Formula  Space group  Functional  Remark  Result
HfCuGe₂  P4/nmm  DFT (r2SCAN)  -  ratio of the two largest principal plasma energies (smaller/larger) 1; integrated solar absorptance A_sol of an optically flat surface 41 %; luminous transmittance in daylight (200 nm film) 0.00 %; localised surface plasmon Q factor (−ε1/ε2) for 555 nm light 0.06; 555 nm reflectivity 57 %; reflectance difference between polarizations at 555 nm 6 points
VFeAs₂  Pmc2₁  DFT (r2SCAN)  -  ratio of the two largest principal plasma energies (smaller/larger) 0.88; integrated solar absorptance A_sol of an optically flat surface 48 %; luminous transmittance in daylight (10 nm film) 23 %; localised surface plasmon Q factor (−ε1/ε2) for 633 nm light 0.00; 633 nm reflectivity 50 %; reflectance difference between polarizations at 633 nm 1 points
La₂Ni₄CuSb₃  P4̄m2  DFT (r2SCAN)  -  ratio of the two largest principal plasma energies (smaller/larger) 1; integrated solar absorptance A_sol of an optically flat surface 49 %; luminous transmittance in daylight (10 nm film) 32 %; localised surface plasmon Q factor (−ε1/ε2) for 633 nm light 0.00; 633 nm reflectivity 46 %; reflectance difference between polarizations at 633 nm 2 points
Zr₂TaTe₆  C2/m  DFT (r2SCAN)  -  ratio of the two largest principal plasma energies (smaller/larger) 0.94; integrated solar absorptance A_sol of an optically flat surface 56 %; localised surface plasmon Q factor (−ε1/ε2) for 1550 nm light 0.09; 1550 nm reflectivity 53 %; reflectance difference between polarizations at 1550 nm 23 points
Y₂PtGe  P2₁/m  DFT (r2SCAN)  -  ratio of the two largest principal plasma energies (smaller/larger) 0.78; integrated solar absorptance A_sol of an optically flat surface 48 %; luminous transmittance in daylight (10 nm film) 27 %; localised surface plasmon Q factor (−ε1/ε2) for 633 nm light 0.00; 633 nm reflectivity 52 %; reflectance difference between polarizations at 633 nm 7 points
B33 ZrNi  -  DFT (r2SCAN)  -  ratio of the two largest principal plasma energies (smaller/larger) 0.83; integrated solar absorptance A_sol of an optically flat surface 41 %; luminous transmittance in daylight (10 nm film) 22 %; localised surface plasmon Q factor (−ε1/ε2) for 633 nm light 0.00; 633 nm reflectivity 55 %; reflectance difference between polarizations at 633 nm 11 points
Cu₄Au₃Al  Immm  DFT (r2SCAN)  -  ratio of the two largest principal plasma energies (smaller/larger) 0.93; integrated solar absorptance A_sol of an optically flat surface 23 %; luminous transmittance in daylight (10 nm film) 44 %; localised surface plasmon Q factor (−ε1/ε2) for 633 nm light 1.96; 633 nm reflectivity 79 %; reflectance difference between polarizations at 633 nm 4 points
WRu₃  P6₃/mmc  DFT (r2SCAN)  -  ratio of the two largest principal plasma energies (smaller/larger) 0.72; integrated solar absorptance A_sol of an optically flat surface 34 %; luminous transmittance in daylight (10 nm film) 10 %; localised surface plasmon Q factor (−ε1/ε2) for 633 nm light 0.00; 633 nm reflectivity 60 %; reflectance difference between polarizations at 633 nm 1 points
V6O13  C2/m  DFT (r2SCAN)  -  ratio of the two largest principal plasma energies (smaller/larger) 0.35; integrated solar absorptance A_sol of an optically flat surface 72 %; luminous transmittance in daylight (10 nm film) 75 %; localised surface plasmon Q factor (−ε1/ε2) for 633 nm light 0.00; 633 nm reflectivity 23 %; reflectance difference between polarizations at 633 nm 9 points
rock-salt zirconium monoarsenide  -  DFT (r2SCAN)  -  ratio of the two largest principal plasma energies (smaller/larger) 1; integrated solar absorptance A_sol of an optically flat surface 44 %; luminous transmittance in daylight (200 nm film) 0.00 %; localised surface plasmon Q factor (−ε1/ε2) for 555 nm light 0.00; 555 nm reflectivity 39 %; reflectance difference between polarizations at 555 nm 0 points
Ba₆PtCu  Amm2  DFT (r2SCAN)  -  ratio of the two largest principal plasma energies (smaller/larger) 0.95; integrated solar absorptance A_sol of an optically flat surface 44 %; luminous transmittance in daylight (200 nm film) 0.00 %; localised surface plasmon Q factor (−ε1/ε2) for 555 nm light 0.65; 555 nm reflectivity 54 %; reflectance difference between polarizations at 555 nm 8 points
Fe₂Co₂Al₇  I4/mmm  DFT (r2SCAN)  -  ratio of the two largest principal plasma energies (smaller/larger) 1; integrated solar absorptance A_sol of an optically flat surface 52 %; luminous transmittance in daylight (10 nm film) 19 %; localised surface plasmon Q factor (−ε1/ε2) for 300 nm light 0.00; 300 nm reflectivity 50 %; reflectance difference between polarizations at 300 nm 7 points
Ho2MnSi2  C2/m  DFT (r2SCAN)  only rough, in a semimetal  ratio of the two largest principal plasma energies (smaller/larger) 0.69
HfTa₃C₂  P3̄m1  DFT (r2SCAN)  -  ratio of the two largest principal plasma energies (smaller/larger) 1; integrated solar absorptance A_sol of an optically flat surface 45 %; luminous transmittance in daylight (10 nm film) 28 %; localised surface plasmon Q factor (−ε1/ε2) for 633 nm light 0.00; 633 nm reflectivity 52 %; reflectance difference between polarizations at 633 nm 4 points
SrBiSb  Cmcm  r²SCAN+rVV10  -  ratio of the two largest principal plasma energies (smaller/larger) 0.90; integrated solar absorptance A_sol of an optically flat surface 39 %; luminous transmittance in daylight (10 nm film) 36 %; localised surface plasmon Q factor (−ε1/ε2) for 1064 nm light 0.63; 1064 nm reflectivity 73 %; reflectance difference between polarizations at 1064 nm 32 points
HfTi₅C₄  C2/m  DFT (r2SCAN)  -  ratio of the two largest principal plasma energies (smaller/larger) 0.67; integrated solar absorptance A_sol of an optically flat surface 49 %; luminous transmittance in daylight (10 nm film) 31 %; localised surface plasmon Q factor (−ε1/ε2) for 633 nm light 0.00; 633 nm reflectivity 45 %; reflectance difference between polarizations at 633 nm 11 points
LiPt7  Fm-3m  DFT (r2SCAN)  -  ratio of the two largest principal plasma energies (smaller/larger) 1; integrated solar absorptance A_sol of an optically flat surface 19 %; luminous transmittance in daylight (10 nm film) 20 %; localised surface plasmon Q factor (−ε1/ε2) for 532 nm light 1.34; 532 nm reflectivity 77 %; reflectance difference between polarizations at 532 nm 0 points
V₅Ge₂B  I4/mcm  DFT (r2SCAN)  -  ratio of the two largest principal plasma energies (smaller/larger) 0.94; integrated solar absorptance A_sol of an optically flat surface 41 %; luminous transmittance in daylight (10 nm film) 24 %; localised surface plasmon Q factor (−ε1/ε2) for 633 nm light 0.15; 633 nm reflectivity 57 %; reflectance difference between polarizations at 633 nm 5 points
Zr₈C₃N₂  C2/m  DFT (r2SCAN)  -  ratio of the two largest principal plasma energies (smaller/larger) 0.86; integrated solar absorptance A_sol of an optically flat surface 48 %; luminous transmittance in daylight (10 nm film) 31 %; localised surface plasmon Q factor (−ε1/ε2) for 633 nm light 0.05; 633 nm reflectivity 53 %; reflectance difference between polarizations at 633 nm 2 points
HoRh₆Ge₄  P6̄m2  DFT (r2SCAN)  -  ratio of the two largest principal plasma energies (smaller/larger) 0.85; integrated solar absorptance A_sol of an optically flat surface 45 %; luminous transmittance in daylight (10 nm film) 24 %; localised surface plasmon Q factor (−ε1/ε2) for 633 nm light 0.00; 633 nm reflectivity 55 %; reflectance difference between polarizations at 633 nm 2 points
CoRu6Si  P4/mmm  DFT (r2SCAN)  -  ratio of the two largest principal plasma energies (smaller/larger) 0.90; integrated solar absorptance A_sol of an optically flat surface 27 %; luminous transmittance in daylight (10 nm film) 9 %; localised surface plasmon Q factor (−ε1/ε2) for 633 nm light 0.23; 633 nm reflectivity 70 %; reflectance difference between polarizations at 633 nm 3 points
BaMg₁₁Au  C2/m  DFT (r2SCAN)  -  ratio of the two largest principal plasma energies (smaller/larger) 0.83; integrated solar absorptance A_sol of an optically flat surface 21 %; luminous transmittance in daylight (10 nm film) 25 %; localised surface plasmon Q factor (−ε1/ε2) for 633 nm light 1.32; 633 nm reflectivity 79 %; reflectance difference between polarizations at 633 nm 2 points
Th₂AlH₄  I4/mcm  DFT (r2SCAN)  -  ratio of the two largest principal plasma energies (smaller/larger) 0.73; integrated solar absorptance A_sol of an optically flat surface 43 %; luminous transmittance in daylight (200 nm film) 0.00 %; localised surface plasmon Q factor (−ε1/ε2) for 555 nm light 0.42; 555 nm reflectivity 59 %; reflectance difference between polarizations at 555 nm 18 points
Zr3InC2  P63/mmc  DFT (r2SCAN)  -  ratio of the two largest principal plasma energies (smaller/larger) 1; integrated solar absorptance A_sol of an optically flat surface 49 %; luminous transmittance in daylight (200 nm film) 0.00 %; localised surface plasmon Q factor (−ε1/ε2) for 555 nm light 0.00; 555 nm reflectivity 49 %; reflectance difference between polarizations at 555 nm 4 points